First-principles data

- NiAs-type ScTe (P63/mmc): r2SCAN density of states N(E) averaged over approximately E$_F$ ± 0.4 eV 0.775 states/eV per atom
- S4 Sn1 Te1 (C2/m, #12): LDA hole effective mass (harmonic mean over directions) 0.617 mₑ